Computed values

## moly disilicide, [1-10] step on the (110) surface, C11b structure, unreconstructed, one layer high, from the vicinal (3 3 -2) surface with terraces 11.7 Å wide, second lowest-energy edge termination in PBEsol at midway chemical potentials, whose least coordinated atom is Si with 5 neighbours, stoichiometric, for the Mo atom with 7 neighbours within 3.13 Å
PBEsol results
outward relaxation perpendicular to the vicinal surface relative to the bulk-terminated position: -0.10 Å
mean bond strain with respect to the bulk crystal: -2.5 %
mean energy of the filled d states (E_F set to zero): -2.30 eV